When Au(100)|NiO|MgO at −0.5% strain is calculated with our DFT code (PBE), the work function is 3.43 eV, the ordering energy is 151 meV, the film's stress is 1.90 N/m and the work of separation is 0.564 J/m².
When Ag(100)|NiO|MgO at −0.5% strain is calculated with PBE+U, the work function is 3.03 eV, the ordering energy is 63.7 meV, the film's stress is -0.871 N/m and the work of separation is 0.438 J/m².
We ran PBE+U on Pd(100)|MgO|NiO|MgO at −0.6% strain and found that its work function is 3.49 eV, its ordering energy is 108 meV, its film's stress is -26.0 N/m and its work of separation is 0.688 J/m².
We ran VASP (PBE+U) on Mo(100)|CaO|MnO|MnO at −1% strain and found that its work function is 2.51 eV, its ordering energy is 43.1 meV, its film's stress is -9.85 N/m and its work of separation is 1.63 J/m².
When Pd(100)|NiO|NiO at +1.2% strain is calculated with VASP (PBE+U), the work function is 3.68 eV, the ordering energy is 62.2 meV and the work of separation is 0.764 J/m².